First-principles data

Sn(NMe2)4 adsorbed on Si(100)-(2×1), with one OH and one H on each dimer, and every OH on the same side of the row, coverage 0.85 per nm², reacted: split into SnC6H19N3 (with H from the surface, on Si) and C2H6N (on Si), 1 Sn-N bond opened | HSE06-D3//r²SCAN+rVV10 (remark: not checked against measurements; other products may be lower) | reactive adsorption energy from the gas (negative if exothermic) -1.55 eV
CF2-adsorbed hydroxylated m-ZrO2 (-111) surface, 4.5 bridging OH groups/nm², coverage 0.75 per nm², reacted: split into CHOF (with OH from the surface, on Zr) and F (on Zr), 1 C-F bond opened | RPBE-D3//r²SCAN+rVV10 (remark: not checked against measurements; other products may be lower) | reactive adsorption energy from the gas (negative if exothermic) -1.66 eV